Calculated properties

Q: What does r2SCAN+rVV10 give for Zn₄Te₅ [C2]?
A: The net magnetization is 0.0 μB/atom.

Task: estimate the r2SCAN+rVV10 result for BaSrPt2P2 [P-3m1].
Answer: photon-energy span of the optically clear window above the lowest-lying plasmon mode 0.00 eV, hyperbolic window width ΔE 0.54 eV, chroma √(a*² + b*²) 8, L* 76, a* 2 and CIELAB b* 8

Task: estimate the r2SCAN, from the optical spectrum result for MoPt₂ [Immm].
Answer: ωp,intra 6.07 eV

Q: What does r²SCAN give for Na₃Sc(BO₃)₂ [P3̄m1]?
A: The net magnetization is 0.0 μB/atom.

Q: What does r²SCAN give for PrNi₂Pt₃ [P6/mmm]?
A: The atomic volume is 17 Å³/atom.

Task: estimate the DD-r2SCANH with spin-orbit coupling result for KI₂O₅F [Pc].
Answer: smallest vertical gap relative to the band gap Eg, both from DD-r2SCANH 0.04 eV

Q: What does PBE give for RuPdB₂ [P6̄m2]?
A: The net magnetization is 0.0 μB/atom.

Q: What does r2SCAN+rVV10 give for Li2ZnCl4 [Pmn21]?
A: The ΔHf is -1.8 eV/atom.